{"formula": "Ga₂O₃(010) (β phase, hydroxylated, terminal OH 5.8/nm², bridging OH 5.8/nm²)", "case": "band of the O-H stretch of weakly hydrogen-bonded OH bonded to Ga (2 modes per cell), computational cell 1.4 nm² in area", "xc": "r2SCAN+rVV10", "remark": "such values missed their lab check in r2SCAN+rVV10; noisy force constants", "harmonic wavenumber (intensity-weighted mean) [cm-1]": 3729, "harmonic wavenumber with D in place of H [cm-1]": 2714}